At the r²SCAN+rVV10 level, SiCl4 adsorbed on OH-terminated amorphous HfO2 (6.7 OH nm⁻²) (molecular adsorption, coverage 0.84 nm⁻²) (remark: one small patch, and a learned potential made the glass; at best metastable, as a reacted form is lower in r2SCAN+rVV10) shows a shortest bond from adsorbate Cl to surface Hf of 2.67 Å, a shortest bond from adsorbate Si to surface O of 1.78 Å, a shortest hydrogen bond (O-H···Cl, from the surface's H to the acceptor) of 2.17 Å and a largest change in Si-Cl bond length on adsorption of 0.298 Å.